Relaxed structures from a DFT study of the recoil ejection of CuBr from the surface of initially bare Cu(111), then modified (added Br: 13.7 per nm²)

They can include metastable forms, forms that only their symmetry keeps from distorting, and reference structures, such as a clean host or a free molecule. Many lattices were held, and may come from another functional. Learned potentials proposed many of the starting structures, and made any amorphous part.

A slab (9 Br and 60 Cu atoms, net moment 0.3 μB), relaxed in r2SCAN with the first 24 atoms held:
69
Lattice="8.7209 0 0 -4.3605 7.5525 0 0 0 27.3" pbc="T T F"
Cu 2.907 0 2
Cu 7.267 0 2
Cu 0.727 1.259 2
Cu 5.087 1.259 2
Cu -1.454 2.518 2
Cu 2.907 2.518 2
Cu 0.727 3.776 2
Cu 5.087 3.776 2
Cu -1.454 5.035 2
Cu 2.907 5.035 2
Cu -3.634 6.294 2
Cu 0.727 6.294 2
Cu 1.454 0 4.056
Cu 5.814 0 4.056
Cu -0.727 1.259 4.056
Cu 3.634 1.259 4.056
Cu 1.453 2.518 4.056
Cu 5.814 2.518 4.056
Cu -0.727 3.776 4.056
Cu 3.634 3.776 4.056
Cu -2.907 5.035 4.056
Cu 1.453 5.035 4.056
Cu -0.727 6.294 4.056
Cu 3.634 6.294 4.056
Cu 2.177 1.254 6.116
Cu 6.536 1.253 6.12
Cu -0.002 2.515 6.132
Cu 4.364 2.516 6.128
Cu 2.184 3.771 6.133
Cu 6.538 3.772 6.134
Cu -0.001 5.035 6.126
Cu 4.358 5.034 6.113
Cu -2.186 6.294 6.14
Cu 2.177 6.293 6.139
Cu 0.001 7.549 6.133
Cu 4.359 7.551 6.122
Cu 5.081 1.243 8.218
Cu 0.72 1.256 8.207
Cu 2.902 2.512 8.186
Cu 7.255 2.506 8.171
Cu 0.736 3.756 8.159
Cu 5.083 3.777 8.213
Cu -1.471 5.028 8.175
Cu 2.912 5.029 8.195
Cu 0.727 6.296 8.182
Cu 5.08 6.289 8.203
Cu 2.908 7.547 8.196
Cu -1.454 7.551 8.197
Cu 1.431 0.066 10.227
Cu 3.617 1.259 10.229
Cu 7.973 1.267 10.231
Cu 5.813 2.503 10.238
Cu 1.402 2.574 10.235
Cu 3.663 3.797 10.231
Cu -2.896 5.022 10.246
Cu 3.639 6.286 10.245
Cu 1.408 7.509 10.242
Br 0.018 4.923 10.263
Br -1.46 2.533 12.187
Br 2.868 2.613 12.187
Br -2.64 6.363 12.198
Br 2.269 6.493 12.268
Cu 7.043 0.706 14.044
Br 4.964 1.085 15.064
Br 0.361 0.63 15.181
Cu 4.934 5.866 15.233
Cu 5.036 3.394 15.271
Br 2.982 4.537 15.419
Br -1.741 4.705 15.432
